First-principles data

| Compound | Symmetry | System | Functional | a<sub>iso</sub>(¹¹B) [MHz] | Dipolar hyperfine coupling T of ¹¹B (A∥ = a<sub>iso</sub> + 2T) [MHz] | ¹¹B nuclear quadrupole coupling eQV_zz/h [MHz] | Spin density integrated over the atom's Voronoi cell [electrons] |
|---|---|---|---|---|---|---|---|
| h-BN | P63/mmc | Mg on B's site next to a vacancy of N, at the measured lattice, charge +1, spin 1/2, about Cs symmetry, nucleus: B with 3 N at 1.42 to 1.47 Å, 1.42 Å from the atom with the most spin, mean of 2 alike | DD-PBE0 on HSE06 geometries | 1.93 | 4.70 | 3.66 | 0.013 |